DFT results

Crystal	Symmetry	Case	Theory	Remark	Result
Ca$_2$ZrO$_4$	Pbam	phosphorus incorporated on the oxygen sublattice (5-fold site), site fraction 1/16	BEEF-vdW	-	M$_{tot}$ per cell 0.997 Bohr magnetons; maximum atom-resolved spin moment 0.312 Bohr magnetons
zirconium orthosilicate	I4$_1$/amd	vanadium incorporated on the zirconium sublattice, site fraction 1/8	TM	-	M$_{tot}$ per cell 0.999 Bohr magnetons; maximum atom-resolved spin moment 0.990 Bohr magnetons
CaAsSe$_3$	P1	carbon incorporated on the arsenic sublattice (site 1 of 2), site fraction 1/6	r²SCAN	-	M$_{tot}$ per cell 0.999 Bohr magnetons; maximum atom-resolved spin moment 0.250 Bohr magnetons
Mg$_2$InVO$_6$	R3	neutral indium vacancy, 40-atom supercell	PBEsol+U	-	M$_{tot}$ per cell 3 Bohr magnetons; maximum atom-resolved spin moment 0.595 Bohr magnetons
magnesium orthovanadate	Cmce	germanium incorporated on the vanadium sublattice, site fraction 1/4	optB86b-vdW+U	-	M$_{tot}$ per cell 1 Bohr magnetons; maximum atom-resolved spin moment 0.264 Bohr magnetons
Rb$_2$SrCaAs$_2$	P-4m2	neutral antisite rubidium on the strontium sublattice, 24-atom supercell	MVS	-	M$_{tot}$ per cell 0.999 Bohr magnetons; maximum atom-resolved spin moment 0.100 Bohr magnetons
CaMg$_5$P$_4$	P-3m1	neutral phosphorus vacancy (next to 3 Ca and 4 Mg), 40-atom supercell	r²SCAN	doubtful	M$_{tot}$ per cell 0.923 Bohr magnetons
SrLaCuTe$_3$	P-1	neutral antisite copper on the lanthanum sublattice, 36-atom supercell	r²SCAN	doubtful: the moment doesn't fit the electron count, so bands are partly filled on this k-mesh	M$_{tot}$ per cell 1.001 Bohr magnetons; maximum atom-resolved spin moment 0.207 Bohr magnetons
Ga5Al3N8	R3m	Eu substituting for Al (site 2 of 3), 11.1% Eu	GGA-PBEsol	-	M$_{tot}$ per cell 6 Bohr magnetons; maximum atom-resolved spin moment 6.057 Bohr magnetons
wadsleyite (magnesium orthosilicate)	-	zinc incorporated on the silicon sublattice, site fraction 1/4	r²SCAN	-	M$_{tot}$ per cell 2 Bohr magnetons; maximum atom-resolved spin moment 0.437 Bohr magnetons
Fr$_2$ZnTe$_2$	C2/c	neutral interstitial hydrogen, 30-atom supercell	r²SCAN	-	M$_{tot}$ per cell 1 Bohr magnetons; maximum atom-resolved spin moment 0.697 Bohr magnetons
MgMnBi2S4Cl2	C2/m	neutral Cl vacancy, 30-atom cell	r²SCAN	not the ground state	M$_{tot}$ per cell 14.07 Bohr magnetons; maximum atom-resolved spin moment 4.451 Bohr magnetons